Calculated properties

Ca4Ru6O19 (I23, No. 197), (310)-oriented surface by r²SCAN (remark: may be polar) → specific surface energy 1.1 J/m²
corundum-type titanium(III) oxide, (11-23)-oriented surface by r²SCAN → specific surface energy 1.6 J/m²